r2SCAN+rVV10 run on SiO2(101) surface in the α-cristobalite phase with a silanol number of 4.9 OH/nm² (single silanols), etch step (*O)2HfF2 + HF(g) → (*O)HfF3 + *OH (HF breaking the Hf-O back bond; once the site has reacted with 1 HF; Hf in place of the reacting Si atom; the site also has a dative bond to *OH), 1.63 nm² surface cell (remark: the saddle covers only part of the step; charges from the smooth valence density) finished: total Bader charge of the atoms that came from the gas (at the transition state) = -0.05 e